DFT (r2SCAN) run on Cd3SnSe4 (I-42m, #121) (remark: without LO-TO splitting) finished: highest phonon wavenumber at q = 0 (without LO–TO splitting) = 174 cm-1
PBE0+SOC run on HgPbS2 (P-4m2), at 1.5 GPa finished: volume per atom = 29.4 Å³/atom
DFT (r2SCAN) run on Zn2Cd2OTe3 (C2, #5) finished: ΔHf = -0.68 eV/atom
hybrid DFT (HSE06) run on ScNbO4 (scandium niobate) (Cmc2_1, #36), biaxial ε∥ = +2.4%, (001) plane (remark: doubtful: two programs disagree under PBEsol) finished: d_min(O–first shell) = 1.779 Å